Computed values

| formula | symmetry | theory | energy of formation [eV per atom] |
|---|---|---|---|
| tetragonal zircon BiVO4 | I4_1/amd | r2SCANh | -2.1 |
| Cr3Pt2N2 | P-3m1 | DFT (PBEsol) | -0.5 |
| CaGaAlGe | P-3m1 | r2SCAN meta-GGA | -0.5 |
| ordered MgSe0.5S0.5 | Pnma | SCAN | -1.5 |